Simulation summary

transition-state theory on optB88-vdW//r²SCAN+rVV10 predicts that the reaction RuCp2 → Ru(C5H5)* + C5H5* (RuCp2 = bis(cyclopentadienyl)ruthenium) on amorphous HfO2 with 6.7 OH per nm² (1.19 nm² cell, gas at 10 Pa) (remark: r2SCAN+rVV10 missed its lab check on sticking probabilities; a higher saddle may lie on the way; a lower path may exist; crowded by its periodic images; one patch of a glass that a learned potential made; the saddle covers only part of the step; the saddle may be that of another motion; with estimated vibrations) has a base-10 logarithm of the unimolecular rate constant from the adsorbed state in s⁻¹ at 250 °C of -13.4.
transition-state theory on rev-vdW-DF2//r²SCAN+rVV10 predicts that the reaction RuCpEt(CO)2 → C9H9O2Ru* + H* (by C-H scission; RuCpEt(CO)2 = dicarbonyl(cyclopentadienyl)(ethyl)ruthenium) at a full inhibitor layer of acetic acid (bound by AcOH → C2H3O2* + ½ H2; 7.6 per nm²) on clean Ru(0001) (surface cell area 1.57 nm², p = 10 Pa) (remark: not checked against measurements; from a constrained structure, not a true saddle; the inhibitors move aside, over an unknown barrier; with estimated vibrations) has a base-10 logarithm of the unimolecular rate constant from the adsorbed state in s⁻¹ at 250 °C of -24.0.
transition-state theory on HSE06-D3(BJ)//r²SCAN+rVV10 gives the reaction O-H* + MoOF4 → O-MoF4(OH)* on amorphous Ta2O5 with 4.7 OH/nm² (surface cell area 1.27 nm², p = 10 Pa) (remark: r2SCAN+rVV10 missed its lab check on sticking probabilities; a lower path may exist; a proton moves first, over the path's highest saddle; includes a surface proton's move; one patch of a glass that a learned potential made; other bonds change too; the slab has a lower form) a base-10 logarithm of the unimolecular rate constant from the adsorbed state in s⁻¹ at 250 °C of 9.3.
transition-state theory on HSE06-D3(BJ)//r²SCAN+rVV10 gives the reaction Hacac → acac* + H* (by O-H scission, opening one of the surface's Si-N bonds; Hacac = acetylacetone (enol)) on amorphous Si3N4 surface with 4.3 NH2 nm⁻² and 4.3 NH nm⁻² (surface cell area 1.16 nm², p = 10 Pa) (remark: r2SCAN+rVV10 missed its lab check on sticking probabilities; its edge-sharing tetrahedra may be unusually reactive; one patch of a glass that a learned potential made; the slab has a lower form; with estimated vibrations) a base-10 logarithm of the unimolecular rate constant from the adsorbed state in s⁻¹ at 250 °C of 7.2.
transition-state theory on rev-vdW-DF2//r²SCAN+rVV10 gives the reaction RuO4 → RuO4* (between the inhibitors) at a full inhibitor layer of trichloro(propyl)silane (bound by Si(nPr)Cl3 → SiC3H7Cl2* + Cl*; 2.0 per nm²) on bare Cu(111) (1.48 nm² cell, gas at 10 Pa) (remark: not checked against measurements; from a constrained structure, not a true saddle; the inhibitors move aside, over an unknown barrier; the top may be a constrained point on the way into the layer; with estimated vibrations) a base-10 logarithm of the unimolecular rate constant from the adsorbed state in s⁻¹ at 250 °C of 8.7.
transition-state theory on HSE06-D3(BJ)//r²SCAN+rVV10 gives the reaction RuCpEt(CO)2 → Ru(C5H5)(CO)2* + Et* (RuCpEt(CO)2 = dicarbonyl(cyclopentadienyl)(ethyl)ruthenium) on Cu2O(100) surface bearing 5.6 bridging OH groups per nm², representing the native oxide of copper (surface cell area 1.43 nm², p = 10 Pa) (remark: r2SCAN+rVV10 missed its lab check on sticking probabilities; the saddle covers only part of the step; with estimated vibrations) a base-10 logarithm of the unimolecular rate constant from the adsorbed state in s⁻¹ at 250 °C of -5.2.
transition-state theory on rev-vdW-DF2//r²SCAN+rVV10 predicts that the reaction HfCp(NMe2)3 → Hf(C5H5)(NMe2)2* + NMe2* (HfCp(NMe2)3 = (cyclopentadienyl)tris(dimethylamido)hafnium) at a full inhibitor layer of 1-hexyne (bound by BuCCH → C6H9* + ½ H2; 5.4 per nm²) on clean W(110) (surface cell area 1.48 nm², p = 10 Pa) (remark: not checked against measurements; from a constrained structure, not a true saddle; with estimated vibrations) has a base-10 logarithm of the unimolecular rate constant from the adsorbed state in s⁻¹ at 250 °C of -87.8.
transition-state theory on optB88-vdW//r²SCAN+rVV10 gives the reaction O-H* + MoCl5 → O-MoCl4* + HCl at a full inhibitor layer of CF3C2H4SH (bound by CF3C2H4SH + OH* → C3H4SF3* + H2O; 2.7 per nm²), less one molecule per cell, on amorphous Al2O3 with 7.2 OH/nm² (surface cell area 1.11 nm², p = 10 Pa) (remark: not checked against measurements; an unconfirmed saddle; one patch of a glass that a learned potential made; the slab has a lower form; with estimated vibrations) a base-10 logarithm of the unimolecular rate constant from the adsorbed state in s⁻¹ at 400 °C of 1.5.
transition-state theory on optB88-vdW//r²SCAN+rVV10 gives the reaction O-H* + MoF6 → O-MoF5* + HF at a full inhibitor layer of ethanol (bound by EtOH + OH* → C2H5O* + H2O; 3.4 per nm²) on amorphous SiO2 with 4.1 OH/nm² (surface cell area 1.45 nm², p = 10 Pa) (remark: not checked against measurements; one patch of a glass that a learned potential made; the slab has a lower form; with estimated vibrations) a base-10 logarithm of the unimolecular rate constant from the adsorbed state in s⁻¹ at 400 °C of -0.3.
transition-state theory on ωB97M-V//r²SCAN+rVV10 predicts that the reaction [C2H3O2]* + HfCl4 → Cl* + [C2H3O2]HfCl3 at a full inhibitor layer of acetic acid (bound by AcOH + OH* → C2H3O2* + H2O; 3.4 per nm²) on amorphous WO3 with 4.1 OH per nm² (a model of tungsten's native oxide) (1.46 nm² cell, gas at 10 Pa) (remark: not checked against measurements; an unconfirmed saddle; one patch of a glass that a learned potential made; with estimated vibrations) has a base-10 logarithm of the unimolecular rate constant from the adsorbed state in s⁻¹ at 250 °C of -6.2.
transition-state theory on optB88-vdW//r²SCAN+rVV10 gives the reaction O-H* + Ru(tmm)(CO)3 → O-Ru(CO)3(tmm·H)* (Ru(tmm)(CO)3 = tricarbonyl(trimethylenemethane)ruthenium) at a full inhibitor layer of butanethiol (bound by BuSH + OH* → C4H9S* + H2O; 3.0 per nm²) on hydroxylated monoclinic ZrO2(-111), with 4.5 bridging OH per nm² (1.33 nm² cell, gas at 10 Pa) (remark: not checked against measurements; with estimated vibrations) a base-10 logarithm of the unimolecular rate constant from the adsorbed state in s⁻¹ at 250 °C of 0.8.
transition-state theory on optB88-vdW//r²SCAN+rVV10 gives the reaction CoCp2 → Co(C5H5)* + C5H5* (CoCp2 = bis(cyclopentadienyl)cobalt) at a full inhibitor layer of (dimethylamino)trimethylsilane (bound by SiMe3(NMe2) → SiC5H14N* + ½ H2; 2.0 per nm²), less one molecule per cell, on clean Co(0001) (surface cell area 1.47 nm², p = 10 Pa) (remark: not checked against measurements; from a constrained structure, not a true saddle; the inhibitors move aside, over an unknown barrier; with estimated vibrations) a base-10 logarithm of the unimolecular rate constant from the adsorbed state in s⁻¹ at 250 °C of -1.2.